First-principles data

crystal; case; functional; average distance between the defect N atom and 3 neighboring O atoms [Å]; average distance between the defect Na atom and 3 neighboring O atoms [Å]; net spin magnetic moment [μ_B]
magnesium monoxide; complex formed by N substituting for O and Na substituting for Mg (NO–NaMg), q = +4, point group Cs; r2SCAN; 1.442; 2.100; 0